Computed values

Calculations on the reaction Al(C2H5)3* → Al vacancy + Al(C2H5)3(g) at a top Al atom (originally bonded to 5 F) on (01$\bar{1}$2) surface of α-AlF$_{3}$ at its pentacoordinate site (1.92 nm² surface cell) with rev-vdW-DF2//r2SCAN+rVV10 (remark: not checked against measurements; a state may be metastable) yield an energy change on desorption of the etch product of 2.22 eV.